DFT results

compound & symmetry & system & method & result \\
\hline
GaAlN2 & #31 & (100) facet, d_slab = 7.9 Å & PBE & mean distance to the nearest neighbour 1.868 Å; distance between the film's outermost nuclei 6.442 Å; shortest distance between two atoms 1.796 Å \\
Al2InGaO6 & #164 & (10-10) facet, d_slab = 5.4 Å & LDA & mean distance to the nearest neighbour 1.853 Å; distance between the film's outermost nuclei 4.720 Å; shortest distance between two atoms 1.710 Å \\
titanium aluminide (TiAl) & #187 & (11-20) facet, d_slab = 7.2 Å & PBE & mean distance to the nearest neighbour 2.747 Å; distance between the film's outermost nuclei 5.556 Å; shortest distance between two atoms 2.707 Å \\
yttrium hafnate (Y2Hf2O7) & #12 & (010) facet, d_slab = 9.4 Å & PBEsol & mean distance to the nearest neighbour 1.999 Å; distance between the film's outermost nuclei 8.223 Å; shortest distance between two atoms 1.924 Å \\
hcp cadmium & - & (0001) facet, d_slab = 15.9 Å & PBEsol & mean distance to the nearest neighbour 2.994 Å; distance between the film's outermost nuclei 13.26 Å; shortest distance between two atoms 2.994 Å \\
rutile-type iridium oxide & - & (001) facet, d_slab = 7.9 Å & PBEsol & mean distance to the nearest neighbour 1.914 Å; distance between the film's outermost nuclei 6.304 Å; shortest distance between two atoms 1.881 Å \\
TiSnS2Se2 & #6 & two-dimensional crystal, 2 monolayers & PBE+D3(BJ) & mean distance to the nearest neighbour 2.505 Å; height between the outermost atoms 8.955 Å; mean spacing of the layers 5.931 Å \\
hafnium titanate (HfTiO4) & #7 & (010) facet, d_slab = 15.8 Å & PBEsol & mean distance to the nearest neighbour 1.901 Å; distance between the film's outermost nuclei 14.72 Å; shortest distance between two atoms 1.824 Å \\
orthorhombic zinc silicon nitride & #33 & (010) facet, d_slab = 9.4 Å & PBEsol & mean distance to the nearest neighbour 1.777 Å; distance between the film's outermost nuclei 8.241 Å; shortest distance between two atoms 1.653 Å \\
Hg4ZnTe5 & #119 & (100) facet, d_slab = 7.0 Å & PBE & mean distance to the nearest neighbour 2.778 Å; distance between the film's outermost nuclei 5.070 Å; shortest distance between two atoms 2.638 Å \\
2H-lead iodide & #164 & two-dimensional crystal, 3 monolayers & r2SCAN+D3(BJ) & mean distance to the nearest neighbour 3.243 Å; height between the outermost atoms 17.97 Å; mean spacing of the layers 7.105 Å \\
LiAsSe2 & #9 & (010) facet, d_slab = 13.5 Å & PBEsol & mean distance to the nearest neighbour 2.452 Å; distance between the film's outermost nuclei 10.98 Å; shortest distance between two atoms 2.327 Å \\
delta-tungsten mononitride & - & (11-20) facet, d_slab = 5.7 Å & PBEsol & mean distance to the nearest neighbour 2.093 Å; distance between the film's outermost nuclei 4.109 Å; shortest distance between two atoms 2.073 Å \\
GaAlAsSb & #156 & (11-20) facet, d_slab = 4.2 Å & PBEsol & mean distance to the nearest neighbour 2.465 Å; distance between the film's outermost nuclei 2.910 Å \\
wurtzite gallium arsenide & - & (10-10) facet, d_slab = 10.4 Å & PBEsol & mean distance to the nearest neighbour 2.431 Å; distance between the film's outermost nuclei 8.647 Å; shortest distance between two atoms 2.377 Å \\
MoP2 & C2/m & (100) surface, 11.1 Å film & PBEsol & mean distance to the nearest neighbour 2.396 Å; distance between the film's outermost nuclei 9.290 Å; shortest distance between two atoms 2.237 Å \\
EuSnN2 & #156 & (11-20) facet, d_slab = 3.8 Å & PBE & mean distance to the nearest neighbour 2.101 Å; distance between the film's outermost nuclei 1.677 Å; shortest distance between two atoms 2.011 Å \\
Au2CdHfSn2 & #160 & (11-20) facet, d_slab = 6.9 Å & PBE & mean distance to the nearest neighbour 2.807 Å; distance between the film's outermost nuclei 5.133 Å; shortest distance between two atoms 2.689 Å \\
NiCu2 & #71 & (100) facet, d_slab = 6.2 Å & PBEsol & mean distance to the nearest neighbour 2.417 Å; distance between the film's outermost nuclei 4.898 Å; shortest distance between two atoms 2.344 Å \\
Si3CGe2 & P3m1 & (11-20) surface, 3.6 Å film & PBEsol & mean distance to the nearest neighbour 2.084 Å; distance between the film's outermost nuclei 2.805 Å; shortest distance between two atoms 1.806 Å \\
rhombohedral Bi & R-3m & (11-20) surface, 6.9 Å film & PBE & mean distance to the nearest neighbour 2.953 Å; distance between the film's outermost nuclei 4.300 Å; shortest distance between two atoms 2.857 Å \\
HfZrCu & #107 & (100) facet, d_slab = 7.9 Å & PBEsol & mean distance to the nearest neighbour 2.741 Å; distance between the film's outermost nuclei 6.278 Å; shortest distance between two atoms 2.658 Å \\
RuNiGe2 & P21 & (100) surface, 9.5 Å film & PBE & mean distance to the nearest neighbour 2.431 Å; distance between the film's outermost nuclei 8.149 Å; shortest distance between two atoms 2.377 Å \\
fluorite-type Al2Cu & - & (110) facet, d_slab = 6.1 Å & PBEsol & mean distance to the nearest neighbour 2.478 Å; distance between the film's outermost nuclei 4.066 Å; shortest distance between two atoms 2.476 Å \\